Calculated properties

When the (110) surface plane of orthorhombic Ag$_7$Al$_3$ [Pmm2] (thickness t = 7.1 Å) is calculated with PET-MAD-S 1.6 (machine-learned potential), the surface energy σ is 0.83 J/m^2.
We ran r²SCAN on the (010) surface plane of monoclinic Hg$_3$Se$_2$Te [Cc] (thickness t = 6.7 Å) and found that its surface energy σ is 0.18 J/m^2.
We ran N12 on the (110) surface of CuAu5Sn4 [I4] (11.8 Å film) (remark: doubtful: it includes the strain energy of another functional's geometry) and found that its surface energy σ is 0.46 J/m^2.
When the (11$\bar{2}$0) surface plane of rhombohedral BaNi$_3$ [R$\bar{3}$m] (thickness t = 6.1 Å) is calculated with r²SCAN+rVV10, the surface energy σ is 1.36 J/m^2.
We ran MS2 on the (110) surface of MgCdTe2 [Pmn21] (11.9 Å film) (remark: doubtful: it includes the strain energy of another functional's geometry) and found that its surface energy σ is 0.29 J/m^2.
We ran HSE on the (010) surface of Ag2Cu7Al3 [Imm2] (16.6 Å film) (remark: doubtful: it includes the strain energy of another functional's geometry) and found that its surface energy σ is 1.58 J/m^2.
We ran BEEF-vdW on the (11$\bar{2}$0) surface plane of rhombohedral LuBiO$_3$ [R3c] (thickness t = 5.9 Å) (remark: doubtful: it includes the strain energy of another functional's geometry) and found that its surface energy σ is 0.72 J/m^2.
We ran r²SCAN on the (100) surface of Hf3NbCN2 [I4mm] (4.5 Å film) and found that its surface energy σ is 1.70 J/m^2.
When the (0001) surface plane of rhombohedral BiAs$_3$ [R$\bar{3}$m] (thickness t = 7.3 Å) is calculated with HSE (remark: doubtful: it includes the strain energy of another functional's geometry), the surface energy σ is 0.12 J/m^2.
We ran rev-vdW-DF2 on the (110) surface plane of cubic CaZn [Pm$\bar{3}$m] (thickness t = 5.1 Å) (remark: doubtful: it includes the strain energy of another functional's geometry) and found that its surface energy σ is 0.75 J/m^2.
When the (001) surface plane of monoclinic Mg$_2$Pd$_2$Ga$_3$ [C2/m] (thickness t = 18.6 Å) is calculated with MS-PBEl (remark: doubtful: it includes the strain energy of another functional's geometry), the surface energy σ is 1.28 J/m^2.
When the (100) surface plane of orthorhombic Mg$_5$In [Amm2] (thickness t = 8.1 Å) is calculated with GGA-PBEsol, the surface energy σ is 0.75 J/m^2.
When the (010) surface plane of monoclinic CaMg$_5$Se$_6$ [C2/m] (thickness t = 17.6 Å) is calculated with r²SCAN, the surface energy σ is 0.88 J/m^2.
When the (110) surface plane of cubic Ir$_2$ZnAl [Fm$\bar{3}$m] (thickness t = 6.3 Å) is calculated with r²SCAN, the surface energy σ is 2.29 J/m^2.
When the (111) surface plane of cubic Sc$_3$Sn [Pm$\bar{3}$m] (thickness t = 10.3 Å) is calculated with LDA (remark: doubtful: it includes the strain energy of another functional's geometry), the surface energy σ is 1.31 J/m^2.
When the (11$\bar{2}$0) surface plane of trigonal Nb$_4$W$_2$Mo$_3$ [P$\bar{3}$m1] (thickness t = 9.0 Å) is calculated with r²SCAN+SOC (remark: doubtful: it includes the strain energy of another functional's geometry), the surface energy σ is 2.83 J/m^2.
When the (10$\bar{1}$0) surface plane of hexagonal Zr$_3$Rh$_2$PdAl$_3$ [P$\bar{6}$2m] (thickness t = 18.5 Å) is calculated with r²SCAN+SOC (remark: doubtful: it includes the strain energy of another functional's geometry), the surface energy σ is 2.18 J/m^2.
We ran PET-OMAD-S (machine-learned potential) on the (100) surface of Cs2AgBiCl6 [I4/m] (7.5 Å film) and found that its surface energy σ is 0.20 J/m^2.
We ran PET-OMAD-S (machine-learned potential) on the (111) surface plane of cubic Hf$_3$Si [Pm$\bar{3}$m] (thickness t = 12.2 Å) and found that its surface energy σ is 1.72 J/m^2.
We ran BEEF-vdW on the (101) surface plane of cubic Ti$_6$CSb$_2$ [Fm$\bar{3}$m] (thickness t = 14.3 Å) (remark: doubtful: it includes the strain energy of another functional's geometry) and found that its surface energy σ is 1.41 J/m^2.
We ran rev-vdW-DF2 on the (010) surface of InGaNAs [Cm] (5.5 Å film) (remark: doubtful: it includes the strain energy of another functional's geometry) and found that its surface energy σ is 0.53 J/m^2.
We ran HSE on the (11$\bar{2}$0) surface plane of trigonal CdZn$_2$STe$_2$ [P3m1] (thickness t = 6.4 Å) and found that its surface energy σ is 0.32 J/m^2.
When the (100) surface plane of tetragonal LaNb$_2$Al$_4$ [I4/mmm] (thickness t = 3.5 Å) is calculated with HSE (remark: doubtful: it includes the strain energy of another functional's geometry), the surface energy σ is 1.82 J/m^2.
When the (100) surface plane of Ruddlesden-Popper barium orthostannate (thickness t = 4.2 Å) is calculated with PET-OMat-S (machine-learned potential), the surface energy σ is 0.65 J/m^2.
We ran GGA-PBEsol on the (100) surface plane of tetragonal Pd$_3$Au [I4/mmm] (thickness t = 9.8 Å) and found that its surface energy σ is 1.80 J/m^2.
When the (11$\bar{2}$0) surface plane of rhombohedral SrPdGa$_2$ [R$\bar{3}$m] (thickness t = 4.3 Å) is calculated with PET-MAD-S 1.6 (machine-learned potential), the surface energy σ is 1.00 J/m^2.
When the (10$\bar{1}$0) surface plane of hexagonal MgAl$_2$B$_6$ [P6/mmm] (thickness t = 9.1 Å) is calculated with SevenNet-l3i5 (machine-learned potential), the surface energy σ is 2.32 J/m^2.
When the (100) surface plane of monoclinic Au$_3$InAl [P2$_1$/m] (thickness t = 10.8 Å) is calculated with GGA-PBEsol (remark: doubtful: the cells may differ in a second way, such as a distortion that only some of them made, so their differences needn't come from the stated change), the surface energy σ is 0.72 J/m^2.
We ran r²SCAN+D3(BJ)-ATM+SOC on the (10-10) surface of PtCu2 [P-3m1] (6.9 Å film) and found that its surface energy σ is 2.14 J/m^2.
We ran HSE on the (10$\bar{1}$0) surface plane of hexagonal ScTiIr [P$\bar{6}$2m] (thickness t = 9.4 Å) (remark: doubtful: it includes the strain energy of another functional's geometry) and found that its surface energy σ is 2.12 J/m^2.
When the (100) surface plane of monoclinic Pt$_3$Au$_2$Cu$_4$ [C2/m] (thickness t = 8.0 Å) is calculated with r²SCAN, the surface energy σ is 1.73 J/m^2.
We ran r²SCAN on the (110) surface plane of tetragonal YScCu [I4mm] (thickness t = 14.1 Å) and found that its surface energy σ is 1.11 J/m^2.